rev-vdW-DF2 gives an ordered monolayer of the carboxylic acid C7HF5O2 (R-COOH → RCOO* + ½ H2, R = pentafluorophenyl) on clean Ru(0001) (remark: this kind of calculation missed its lab check) a packing density with the lowest energy per molecule (out of 2.65, 3.17 and 3.97) of 3.97 molecules/nm².
optB88-vdW on rev-vdW-DF2 geometries gives an ordered monolayer of the thiol C18H38S (R-SH → RS* + ½ H2, R = octadecyl) on bare θ-TaN(0001), ending in Ta (remark: this kind of calculation missed its lab check) a packing density with the lowest energy per molecule (out of 3.84, 4.48 and 5.38) of 4.48 molecules/nm².
BEEF-vdW on rev-vdW-DF2 geometries gives an ordered monolayer of the phosphonic acid C18H39O3P (R-PO(OH)2 → RPO3H* + ½ H2, R = octadecyl) on bare CoSi2(111), ending in a Si-Co-Si trilayer (remark: this kind of calculation missed its lab check; at one density or more, a proton has passed between the heads, so the equation gives their average form; at one density or more, includes a rearrangement of the surface) a packing density with the lowest energy per molecule (out of 3.28 and 4.1) of 4.10 molecules/nm².
r2SCAN+rVV10 on rev-vdW-DF2 geometries gives an ordered monolayer of the carboxylic acid C5H10O2 (R-COOH → RCOO* + ½ H2, R = butyl) on bare WC(0001), ending in W (remark: this kind of calculation missed its lab check; at one density or more, a carboxylate has bent over, and binds through its carbon too) a packing density with the lowest energy per molecule (out of 3.9, 4.55 and 5.47) of 5.47 molecules/nm².
optB88-vdW on rev-vdW-DF2 geometries predicts that an ordered monolayer of the carboxylic acid C12H22O2 (R-COOH → RCOO* + ½ H2, R = undec-10-enyl) on clean W(110) (remark: this kind of calculation missed its lab check; at one density or more, a carboxylate has bent over, and binds through its carbon too) has a packing density with the lowest energy per molecule (out of 3.54, 4.04 and 4.72) of 3.54 molecules/nm².
optB88-vdW on rev-vdW-DF2 geometries predicts that an ordered monolayer of the alkyne C8H6 (R-C≡CH → RCC* + ½ H2, R = phenyl) on clean Au(111) (remark: this kind of calculation missed its lab check; without the herringbone reconstruction) has a packing density with the lowest energy per molecule (out of 3.43, 3.92 and 4.58) of 4.58 molecules/nm².
r2SCAN+rVV10 on rev-vdW-DF2 geometries predicts that an ordered monolayer of the alcohol C4H10O (R-OH → RO* + ½ H2, R = butyl) on clean Ni(111) (remark: this kind of calculation missed its lab check) has a packing density with the lowest energy per molecule (out of 3.85, 4.81 and 5.5) of 4.81 molecules/nm².
optB88-vdW on rev-vdW-DF2 geometries gives an ordered monolayer of the amine C18H39N (R-NH2 → RNH2*, R = octadecyl) on clean Ag(111) (remark: this kind of calculation missed its lab check; at one density or more, not every molecule is bonded to the surface) a packing density with the lowest energy per molecule (out of 3.97, 4.63 and 5.56) of 5.56 molecules/nm².
optB88-vdW on rev-vdW-DF2 geometries gives an ordered monolayer of the phosphonic acid C7H9O3P (R-PO(OH)2 → RPO3H* + H*, R = benzyl, H* on a surface anion) on adsorbate-free monoclinic HfO2(001) surface (remark: this kind of calculation missed its lab check; at one density or more, includes a rearrangement of the surface; at one density or more, protons moved, so the layer isn't quite the equation's product) a packing density with the lowest energy per molecule (out of 2.53 and 3.79) of 2.53 molecules/nm².
r2SCAN+rVV10 on rev-vdW-DF2 geometries predicts that an ordered monolayer of the phosphonic acid C12H11O3P (R-PO(OH)2 → RPO3H* + ½ H2, R = biphenyl-4-yl) on unmodified RuAl (110) surface (remark: this kind of calculation missed its lab check; r2SCAN+rVV10's magnetism here may be an artefact) has a packing density with the lowest energy per molecule (out of 3.19 and 3.99) of 3.19 molecules/nm².
r2SCAN+rVV10 on rev-vdW-DF2 geometries predicts that an ordered monolayer of the thiol C12H26S (R-SH → RS* + ½ H2, R = dodecyl) on bare ZrN(100) (remark: this kind of calculation missed its lab check) has a packing density with the lowest energy per molecule (out of 3.18, 3.82 and 4.77) of 3.82 molecules/nm².
r2SCAN+rVV10 on rev-vdW-DF2 geometries gives an ordered monolayer of the alcohol C8H18O (R-OH → RO* + ½ H2, R = octyl) on unmodified TiN (100) surface (remark: this kind of calculation missed its lab check) a packing density with the lowest energy per molecule (out of 3.2, 3.74 and 4.48) of 3.74 molecules/nm².
BEEF-vdW on rev-vdW-DF2 geometries gives an ordered monolayer of the alcohol C18H38O (R-OH → RO* + ½ H2, R = octadecyl) on clean Pt(111) (remark: this kind of calculation missed its lab check) a packing density with the lowest energy per molecule (out of 3.75, 4.28 and 5) of 3.75 molecules/nm².
r2SCAN+rVV10 on rev-vdW-DF2 geometries predicts that an ordered monolayer of the carboxylic acid C5H10O2 (R-COOH → RCOO* + ½ H2, R = butyl) on clean Ta(110) (remark: this kind of calculation missed its lab check; at one density or more, a carboxylate has bent over, and binds through its carbon too) has a packing density with the lowest energy per molecule (out of 3.72, 4.35 and 5.21) of 3.72 molecules/nm².
r2SCAN+rVV10 on rev-vdW-DF2 geometries gives an ordered monolayer of the phosphonic acid C10H6F17O3P (R-PO(OH)2 → RPO3H* + H*, R = 1H,1H,2H,2H-perfluorodecyl, H* on a surface anion) on clean rutile GeO2(110) (remark: this kind of calculation missed its lab check; sensitive to the slab's thickness; at one density or more, a proton has passed between the heads, so the equation gives their average form; at one density or more, protons moved, so the layer isn't quite the equation's product) a packing density with the lowest energy per molecule (out of 2.24, 2.8 and 3.74) of 2.24 molecules/nm².
rev-vdW-DF2 gives an ordered monolayer of the carboxylic acid C11H5F17O2 (R-COOH → RCOO* + H*, R = 1H,1H,2H,2H-perfluorodecyl, H* on a surface anion) on bare tetragonal SrTiO3(001), SrO-ended (remark: this kind of calculation missed its lab check) a packing density with the lowest energy per molecule (out of 1.65, 2.2 and 3.3) of 1.65 molecules/nm².
BEEF-vdW on rev-vdW-DF2 geometries gives an ordered monolayer of the alkyne C12H5F17 (R-C≡CH → RCC* + ½ H2, R = 1H,1H,2H,2H-perfluorodecyl) on clean Cu(100) (remark: this kind of calculation missed its lab check) a packing density with the lowest energy per molecule (out of 2.25, 2.63 and 3.16) of 2.63 molecules/nm².
rev-vdW-DF2 predicts that an ordered monolayer of the alcohol C8H18O (R-OH → RO* + H*, R = octyl, H* on a surface anion) on unmodified GaN (10-10) surface (remark: this kind of calculation missed its lab check) has a packing density with the lowest energy per molecule (out of 2.43, 3.04 and 4.06) of 3.04 molecules/nm².
BEEF-vdW on rev-vdW-DF2 geometries predicts that an ordered monolayer of the sulfonic acid C10H5F17O3S (R-SO3H → RSO3* + H*, R = 1H,1H,2H,2H-perfluorodecyl, H* on a surface anion) on bare monoclinic ZrO2(-111) (remark: this kind of calculation missed its lab check) has a packing density with the lowest energy per molecule (out of 2.25 and 3.38) of 2.25 molecules/nm².
optB88-vdW on rev-vdW-DF2 geometries predicts that an ordered monolayer of the amine C4H11N (R-NH2 → RNH2*, R = butyl) on unmodified TiC (100) surface (remark: this kind of calculation missed its lab check) has a packing density with the lowest energy per molecule (out of 3.57, 4.29 and 5.36) of 3.57 molecules/nm².
optB88-vdW on rev-vdW-DF2 geometries gives an ordered monolayer of the alkene C12H7F17 (Ge-H* + R-CH=CH2 → Ge-CH2CH2R*, R = 1H,1H,2H,2H-perfluorodecyl) on hydrogen-terminated germanium (111) surface with a single hydrogen atom on every outermost germanium atom (remark: this kind of calculation missed its lab check) a packing density with the lowest energy per molecule (out of 2.41, 2.89 and 3.61) of 3.61 molecules/nm².
optB88-vdW on rev-vdW-DF2 geometries predicts that an ordered monolayer of the carboxylic acid C11H5F17O2 (R-COOH → RCOO* + H*, R = 1H,1H,2H,2H-perfluorodecyl, H* on a surface anion) on bare wurtzite ZnO(10-10) (remark: this kind of calculation missed its lab check) has a packing density with the lowest energy per molecule (out of 1.99, 2.39 and 2.98) of 2.39 molecules/nm².
r2SCAN+rVV10 on rev-vdW-DF2 geometries predicts that an ordered monolayer of the aminosilane C15H33NSi (O-H* + R-SiMe2(NMe2) → O-SiMe2R* + HNMe2, R = undec-10-enyl) on OH-terminated α-Al2O3(0001) with a bridging OH density of 15.3 nm⁻² (remark: this kind of calculation missed its lab check) has a packing density with the lowest energy per molecule (out of 2.04, 2.56 and 3.41) of 2.04 molecules/nm².
r2SCAN+rVV10 on rev-vdW-DF2 geometries predicts that an ordered monolayer of the carboxylic acid C12H22O2 (R-COOH → RCOO* + H*, R = undec-10-enyl, H* on a surface anion) on clean rutile TiO2(110) (remark: this kind of calculation missed its lab check; sensitive to the slab's thickness; at one density or more, not every molecule is bonded to the surface; at one density or more, protons moved, so the layer isn't quite the equation's product) has a packing density with the lowest energy per molecule (out of 2.61, 3.49 and 5.23) of 2.61 molecules/nm².